Calculated properties

monoclinic O3SrZr (001) in #15, 11.1 Å thick film / r2SCAN+D3(BJ) / electron affinity 1.5 eV
orthorhombic Ag2Ga9Mg3 in #71, Li-for-Ag substitution (Li_Ag), 25% Li doping / HSE06 hybrid DFT / D(E) averaged from about 0.4 eV below to about 0.4 eV above E_F 0.246 states/eV per atom
tetragonal Au6CaSi2 in #123, Cu-for-Au substitution (Cu_Au) (14-fold site), 1/24 substitution / HSE06 hybrid DFT / D(E) averaged from about 0.4 eV below to about 0.4 eV above E_F 0.247 states/eV per atom
hexagonal AuBaGe in #187 / r2SCAN meta-GGA / cell parameter a 4.454 Å / lattice parameter c 4.935 Å / density 7.970 g/cm3 / mean nearest-neighbour distance 2.902 Å / smallest interatomic separation 2.572 Å
tetragonal BNaO4Ti (100) in #82, 4.9 Å thick film / r2SCAN+D3(BJ)-ATM / VBM depth below vacuum 5.9 eV
rhombohedral Co5Ru2 (10-11) in #166, 11.0 Å thick film / r2SCAN+rVV10 / E_vac − E_F 4.7 eV
cubic CaH6RuSr in #216 / SevenNet-0 (machine-learned potential) / Voigt–Reuss–Hill shear modulus 21.94 GPa / VRH-averaged elastic modulus E 58.21 GPa / highest Γ-point phonon frequency of the simulation cell 1772 cm^-1 / enthalpy of mixing ΔH_mix from the Fm-3m end members Sr2RuH6 and Ca2RuH6 3.536 meV/atom / isotropic Poisson ratio (VRH) 0.326 / speed of sound (longitudinal, polycrystalline) 4.750 km/s
rhombohedral BiInO3 (11-20) in #161, 11.7 Å thick film / DFT-LDA / theoretical band gap E_g 2.4 eV
orthorhombic GeMoZr (001) in #62, 16.6 Å thick film / vdW-DF2 (remark: doubtful: it includes the strain energy of another functional's geometry) / γ_surf 1.7 J/m2
trigonal La3N2S (11-20) in #164, 9.5 Å thick film / HSE06 hybrid DFT / D(E) averaged from about 0.2 eV below to about 0.2 eV above E_F 0.309 states/eV per atom
cubic quadruple perovskite CaMn7O12, neutral O monovacancy (V_O), 40-atom host supercell / r2SCAN meta-GGA (remark: not the ground state) / avg. 1NN radial relaxation around the defect (+ outward, − inward) -0.031 Å / displacement d_max of the most displaced host atom 0.161 Å
tetragonal Ho2O2Sb in #139 / r2SCAN meta-GGA / mean atomic volume 20 Å3/atom